Computed values

- SiH₂OCH(CH₃)₂* fragmentation step giving CH₃CH(CH₃)O* + SiH₂* on a Ti₅Si₃(0001) slab with an Si/Ti mixed termination: rev-vdW-DF2 (remark: the program warned about an electronic state; the barrier may be too low, as DFT didn't follow the whole path) length of the breaking O-Si bond in the transition state 2.44 Å, magnitude of the imaginary vibrational wavenumber at the saddle point, slab kept rigid 111 cm-1, net adsorbate charge at the transition state from Bader analysis -0.96 e, ΔE_ZPE‡ for the forward reaction -0.04 eV